PBEsol run on 2H delafossite AgAlO2, vanadium atom occupying an Ag lattice site, 1 out of 8 (remark: doubtful: the moment doesn't fit the electron count, so bands are partly filled on this k-mesh) finished: net spin magnetisation per cell = 3.57 Bohr magnetons, maximum local spin moment = 2.057 Bohr magnetons
LMBJ run on Mg2Zn6S7Se in Pm, no. 6, As atom occupying a S lattice site (AsS) (site 1 of 7), 1 out of 14 (remark: doubtful: the moment doesn't fit the electron count, so bands are partly filled on this k-mesh) finished: net spin magnetisation per cell = 0.778 Bohr magnetons, maximum local spin moment = 0.281 Bohr magnetons
r²SCAN run on ZnMoO4, Li atom occupying a Zn lattice site (LiZn) in a sheet, 1 out of 6 (remark: doubtful) finished: net spin magnetisation per cell = 1 Bohr magnetons
r²SCAN+rVV10 run on CaI2, Se atom occupying an I lattice site (SeI) in a sheet, 1 out of 24 finished: net spin magnetisation per cell = 1 Bohr magnetons, maximum local spin moment = 0.666 Bohr magnetons
PBEsol run on scheelite-type CaMoO4, H atom occupying an O lattice site (HO), 1 out of 16 finished: net spin magnetisation per cell = 1 Bohr magnetons
r²SCAN run on Cs2BaSn2Te4 in C2/m, no. 12, neutral Sn on the Te site (SnTe) (7-fold site), 27-site supercell finished: net spin magnetisation per cell = 2 Bohr magnetons, maximum local spin moment = 0.650 Bohr magnetons
HSE06 run on Na2ThAs2 in P-3m1, no. 164, neutral As-site vacancy (VAs), 45-site supercell (remark: doubtful) finished: net spin magnetisation per cell = 0.490 Bohr magnetons, maximum local spin moment = 0.022 Bohr magnetons
AM05 run on Cs2PbTe2 in C2/c, Ag substituting for Pb, 1 in 6 finished: net spin magnetisation per cell = 0.982 Bohr magnetons, maximum local spin moment = 0.050 Bohr magnetons